Computed values

When K4InI5 (I4/mmm) is calculated with r2SCAN+rVV10 shifted to the HSE06 gap, the n_o(589 nm) is 2.09 and the refractive index for 589 nm light polarised parallel to the c-axis is 1.96.

We ran r2SCAN+rVV10 shifted to the HSE06 gap on AlTa4Te6Se2 (Imm2) and found that its refractive index n along [100] at λ = 589 nm is 3.36, its RI at 589 nm (along b) is 2.76 and its refractive index for 589 nm light polarised parallel to the c-axis is 3.47.